Calculated properties

La2O3 (P-3m1), on the lattice of Gd2O3 by CHGNet 0.3.0 (machine-learned potential) => elastic constant C44 63.85 GPa, Poisson's ratio (Hill average) 0.391, longitudinal speed of sound in a polycrystal 5.840 km/s, transverse speed of sound in a polycrystal 2.476 km/s, elastic Debye temperature 341.7 K [experiment: unstrained La2O3 (P-3m1): Debye temperature 433 K]